Crystal	System	Method	Remark	Desorption energy of the volatile etch product [eV]
BaF$_{2}$ (111)	reaction Ba(acac)* + F* → Ba vacancy + BaF(acac)(g) at a top Ba atom (originally bonded to 7 F), lateral cell area of 1.48 nm²	RPBE//r²SCAN+rVV10	not checked against measurements	3.12
β-ZrF$_{4}$ (100) surface	reaction ZrI2* + 2 F* → Zr vacancy + ZrF2I2(g) at a top Zr atom (originally bonded to 6 F), lateral cell area of 1.54 nm²	ωB97M-V//r²SCAN+rVV10	not checked against measurements	3.40
(01-12) face of α-AlF$_{3}$ after addition of one AlF$_{3}$ formula unit	reaction Al* + 3 F* → AlF3(g) at the added Al atom (originally bonded to 5 F), lateral cell area of 1.92 nm²	RPBE//r²SCAN+rVV10	not checked against measurements	1.82
NiCl2(10-14)	reaction Ni(tfac)* + Cl* → Ni vacancy + NiCl(tfac)(g) (tfac = trifluoroacetylacetonate) at a top Ni atom (originally bonded to 5 Cl), 1.44 nm² cell	HSE06-D3(BJ)//r²SCAN+rVV10	not checked against measurements	2.77
fluorinated (-111)-oriented slab of monoclinic ZrO$_{2}$ with 18.0 × 10¹⁴ fluorine atoms per cm²	reaction Zr(Me2amd)2* + 2 F* → Zr vacancy + ZrF2(Me2amd)2(g) (Me2amd = N,N'-dimethylacetamidinate) at a top Zr atom (originally bonded to already come out onto the surface, 6.4 Å from its site, and has 6 F), after surface restructuring, in a cell of 1.33 nm²	r²SCAN+rVV10	not checked against measurements; includes a rearrangement of the surface; the surface has many rebuilt forms, and lower ones may exist; the surface is metastable, as it has a lower form	3.75
GaF$_{3}$(01-12) (5-fold-coordinated site)	reaction Ga(OCH3)2* + F* → Ga vacancy + GaF(OCH3)2(g) at a top Ga atom (originally bonded to 5 F), lateral cell area of 2.01 nm²	r²SCAN+rVV10	not checked against measurements; a state may be metastable	5.21
Mo(110) + adatom	reaction Mo(acac)2* → Mo(acac)2(g) at the added Mo atom (originally bonded to 4 Mo), lateral cell area of 1.75 nm²	r²SCAN+rVV10	not checked against measurements; a state may be metastable	7.76
amorphous HfF4	reaction Hf(hfac)2* + 2 F* → Hf vacancy + HfF2(hfac)2(g) at a top Hf atom (originally bonded to 6 F), 1.39 nm² cell	RPBE//r²SCAN+rVV10	not checked against measurements; a state may be metastable; one site of one small amorphous model	-0.95
ZnF$_{2}$ (110)	reaction Zn(OCH3)2* → Zn vacancy + Zn(OCH3)2(g) at a top Zn atom (originally bonded to 5 F), lateral cell area of 1.65 nm²	r²SCAN+rVV10	not checked against measurements	4.62
β-ZrF$_{4}$ (100) surface	reaction Zr(OiPr)2* + 2 F* → Zr vacancy + ZrF2(OiPr)2(g) at a top Zr atom (originally bonded to 6 F), lateral cell area of 1.54 nm²	ωB97M-V//r²SCAN+rVV10	not checked against measurements; a state may be metastable	4.28
surface-chlorinated monoclinic HfO$_{2}$(-111) (Cl coverage: 9.2 atoms/nm²)	reaction Hf(NH3)2* + 4 Cl* → Hf vacancy + HfCl4(NH3)2(g) at a top Hf atom (originally bonded to 4 O and 3 Cl), lateral cell area of 1.31 nm²	RPBE//r²SCAN+rVV10	not checked against measurements; includes the strain of a crowded layer; may include a rearrangement of the surface	-0.08
fluorinated α-Al2O3(0001), with 10.2 F per nm²	reaction AlBr2* + F* → Al vacancy + AlFBr2(g) at a top Al atom (originally bonded to 3 F and 3 O), in a rebuilt form of the surface, 1.37 nm² cell	rev-vdW-DF2//r²SCAN+rVV10	not checked against measurements; the starting site has a lower form; the surface has many rebuilt forms, and lower ones may exist	3.93
clean TiO$_{2}$(110) (rutile)	reaction Ti(hfac)4* + 4 H* (on O) → Ti vacancy holding 4 H + Ti(hfac)4(g) at a top Ti atom (originally bonded to 5 O), lateral cell area of 1.15 nm²	r²SCAN+rVV10	not checked against measurements; crowded by its periodic images; sensitive to the slab's thickness	2.49
ScF3(100) at its sixfold site	reaction ScCl* + 2 F* → Sc vacancy + ScF2Cl(g) at a top Sc atom (originally bonded to 6 F), 1.62 nm² cell	HSE06-D3(BJ)//r²SCAN+rVV10	not checked against measurements; includes a rearrangement of the surface; the vacancy's form may be peculiar to r2SCAN+rVV10	5.09
Ir(111) + adatom	reaction IrCl2(PMe3)* → IrCl2(PMe3)(g) at the added Ir atom (originally bonded to 3 Ir), lateral cell area of 1.59 nm²	r²SCAN+rVV10	not checked against measurements; a state may be metastable	4.18
fluorinated rutile SnO$_{2}$(110) (9.3 F/nm²)	reaction Sn(CH3)4* → Sn vacancy + Sn(CH3)4(g) at a top Sn atom (originally bonded to 5 O and 1 F), lateral cell area of 1.29 nm²	r²SCAN+rVV10	not checked against measurements; a state may be metastable; sensitive to the slab's thickness; the last uptake includes an O atom's return to its site	0.88
(100) face of ZnCl$_{2}$ in the δ phase	reaction Zn* + 2 Cl* → Zn vacancy + ZnCl2(g) at a top Zn atom (originally bonded to 4 Cl), lateral cell area of 1.82 nm²	ωB97M-V//r²SCAN+rVV10	not checked against measurements	2.52
LaCl$_{3}$ (10-10)	reaction LaI* + 2 Cl* → La vacancy + LaCl2I(g) at a top La atom (originally bonded to 8 Cl), lateral cell area of 1.96 nm²	r²SCAN+rVV10	not checked against measurements	5.00
MgCl$_{2}$ (10-14)	reaction Mg(THF)2* + 2 Cl* → Mg vacancy + MgCl2(THF)2(g) at a top Mg atom (originally bonded to 5 Cl), lateral cell area of 1.56 nm²	rev-vdW-DF2//r²SCAN+rVV10	not checked against measurements; a state may be metastable	2.23
fluorinated wurtzite ZnO (10-10) surface with an F coverage of 11.9 nm⁻²	reaction Zn(OH)2* → Zn vacancy + Zn(OH)2(g) at a top Zn atom (originally bonded to 4 F and 1 O), lateral cell area of 1.34 nm²	ωB97M-V//r²SCAN+rVV10	not checked against measurements; the surface is metastable, as it has a lower form	3.25
clean In$_{2}$O$_{3}$(111), bixbyite (D5_3) structure	reaction In(OiPr)3* + 3 H* (on O) → In vacancy holding 3 H + In(OiPr)3(g) at a top In atom (originally bonded to 5 O), lateral cell area of 1.78 nm²	RPBE//r²SCAN+rVV10	not checked against measurements; a state may be metastable	1.20
fluorinated (-111)-oriented slab of monoclinic ZrO$_{2}$ with 18.0 × 10¹⁴ fluorine atoms per cm²	reaction ZrBr* + 3 F* → Zr vacancy + ZrF3Br(g) at a top Zr atom (originally bonded to already come out onto the surface, 6.4 Å from its site, and has 6 F), after surface restructuring, in a cell of 1.33 nm²	RPBE//r²SCAN+rVV10	not checked against measurements; a state may be metastable; the surface has many rebuilt forms, and lower ones may exist; the surface is metastable, as it has a lower form	0.78
β-Ga$_{2}$O$_{3}$ (010), clean surface	reaction GaCl3(CO)* + 3 H* (on O) → Ga vacancy holding 3 H + GaCl3(CO)(g) at a top Ga atom (originally bonded to 3 O), lateral cell area of 1.37 nm²	HSE06-D3(BJ)//r²SCAN+rVV10	not checked against measurements; a state may be metastable; the surface is metastable, as it has a lower form	2.63
CoCl$_{2}$ (10-14)	reaction Co(C2H5)* + Cl* → Co vacancy + CoCl(C2H5)(g) at a top Co atom (originally bonded to 5 Cl), lateral cell area of 1.49 nm²	rev-vdW-DF2//r²SCAN+rVV10	not checked against measurements; another spin state is close in energy; its electronic state is in doubt	2.63
InF$_{3}$ (01-12)	reaction In(CO)2* + 3 F* → In vacancy + InF3(CO)2(g) at a top In atom (originally bonded to 6 F), lateral cell area of 1.17 nm²	r²SCAN+rVV10	not checked against measurements; a state may be metastable	3.55
CuCl$_{2}$ (001)	reaction Cu(C2H5)* + Cl* → Cu vacancy + CuCl(C2H5)(g) at a top Cu atom (originally bonded to 4 Cl), lateral cell area of 1.67 nm²	HSE06-D3(BJ)//r²SCAN+rVV10	not checked against measurements; a lower magnetic state may exist; a state may be metastable; an electron also moves, which the equation doesn't show; its electronic state is in doubt	3.10
CuI(110)	reaction Cu* + I* → Cu vacancy + CuI(g) at a top Cu atom (originally bonded to 3 I), 1.52 nm² cell	rev-vdW-DF2//r²SCAN+rVV10	not checked against measurements; includes a rearrangement of the surface; the vacancy's form may be peculiar to r2SCAN+rVV10	3.17
clean Cu$_{2}$O(111) slab	reaction Cu(OCH3)* + H* (on O) → Cu vacancy holding 1 H + Cu(OCH3)(g) at a top Cu atom (originally bonded to 1 O), lateral cell area of 1.24 nm²	r²SCAN+rVV10	not checked against measurements; its electronic state is in doubt	3.69
AlOF (amorphous)	reaction AlCl* + 2 F* → Al vacancy + AlF2Cl(g) at a top Al atom (originally bonded to 4 F and 2 O), after surface restructuring, in a cell of 1.39 nm²	rev-vdW-DF2//r²SCAN+rVV10	not checked against measurements; one site of one small amorphous model	4.65
Rh(111) + adatom	reaction Rh(acac)2* → Rh(acac)2(g) at the added Rh atom (originally bonded to 3 Rh), lateral cell area of 1.55 nm²	rev-vdW-DF2//r²SCAN+rVV10	not checked against measurements; its electronic state is in doubt; r2SCAN+rVV10's magnetism here may be an artefact	3.67
Cu(111) + adatom	reaction CuCl2(PMe3)* → CuCl2(PMe3)(g) at the added Cu atom (originally bonded to 3 Cu), lateral cell area of 1.37 nm²	RPBE//r²SCAN+rVV10	not checked against measurements; a ligand lies nearer to the terrace than to the adatom; a state may be metastable	1.08